Computed values

According to r²SCAN+rVV10, a surface O atom (bonded to Ga and In, and to Al of the adsorbate; 0.1 Å below the adsorbate-free surface's top heavy atom) beside intact adsorbed AlMe3 on bare a-InGaZnO4 (coverage = 0.86/nm2) (remark: one small patch, and a learned potential made the glass; at best metastable, as a reacted form is lower) has an interatomic distance between bonded O and Ga atoms of 1.81 Å, an interatomic distance between bonded O and In atoms of 2.12 Å and an O–Al bond length to the adsorbate of 1.80 Å.